First-principles data

With rev-vdW-DF2//r2SCAN+rVV10, we obtain for the reaction O-MoCl4* + AlHMe2 → O-MoHCl3* + AlMe2Cl (ligand swap with a co-reactant; following O-H* + MoCl5 → O-MoCl4* + HCl; the grafted Mo is bonded to one O of the surface) on α-cristobalite SiO2(101) with 4.9 single silanols per nm² (1.63 nm² cell) (remark: not checked against measurements) an energy of adsorption before reaction, with negative values for bound states of -1.55 eV, an E(separated products) − E(separated reactants) of -0.70 eV, a product-complex energy relative to the separated reactants (products adsorbed, not yet desorbed) of -1.70 eV and an E_des (product) of 1.00 eV. Calculations on the etch step (*Si)3SiF + H2O(g) → (*Si)2SiF(OH) + *SiH (H2O breaking the Si-Si back bond) on F/Si(111) at a coverage of one F on every top-layer Si atom (1.15 nm² cell) with HSE06-D3(BJ)//r2SCAN+rVV10 with a ωB97M-V cluster correction (remark: not checked against measurements) yield an energy change on adsorption of the intact reactant (negative if bound) of -0.23 eV and a reaction energy ΔE_r (product relative to isolated reactants) of -0.35 eV.